Q: What does r²SCAN give for CdAl2SeS3 in P1 (at T = 600 K)?
A: The third-order force as a percentage of the second-order force for classical thermal displacements is 25, the percentage contribution of four-phonon processes to the scattering of heat-carrying phonons is 15 and the Wigner coherence term as a percentage of total κL is 4.